DFT results

According to optB88-vdW//rev-vdW-DF2, the bond-breaking step Ir(CH2CHCH2)(CO)3* → Ir(CH2CHCH)(CO)3* + hydrogen adatom on iridium (211) with a preadsorbed CO density of 7.7 nm⁻² (surface cell area 1.82 nm²) (remark: the same calculation in rev-vdW-DF2 missed its lab check on clean surfaces' barriers; only an estimate, as no saddle converged) has a transition-state level on the energy profile, with the gas-phase reactant as zero of -1.48 eV. At the RPBE//rev-vdW-DF2 level, the elementary step Si2H6* → SiH3SiH2* + H* on Cl-covered Ru(0001) with 5.9 preadsorbed Cl atoms per nm² (surface cell area 1.02 nm²) shows a transition-state level on the energy profile, with the gas-phase reactant as zero of -1.19 eV. At the r2SCAN+rVV10//rev-vdW-DF2 level, Mo(C6H6)(CO)3* → Mo(cyclo[CCHCHCHCHCH])(CO)3* + H* on NH-precovered Mo(110) (9.1 NH/nm²) (surface cell area 1.75 nm²) (remark: the same calculation in rev-vdW-DF2 missed its lab check on clean surfaces' barriers; the barrier may be too high, as the path starts above the reactants' lowest state; counts from the reactant's rearranged layer; the top may be too high, as its layer is in a higher form than the reactant's) shows a transition-state level on the energy profile, with the gas-phase reactant as zero of -2.64 eV. At the optB88-vdW//rev-vdW-DF2 level, the reaction N2H4* → 2 NH2* on Rh(111) precovered with 1.9 (MeCp) per nm² (surface cell area 1.57 nm²) (remark: the same calculation in rev-vdW-DF2 missed its lab check on clean surfaces' barriers; any barrier to entering the layer is left out) shows a transition-state level on the energy profile, with the gas-phase reactant as zero of -0.81 eV.